hexagonal Al₆Ga₂Ir in No. 189
functional: mBEEF
theoretical band-gap energy: 0.0 eV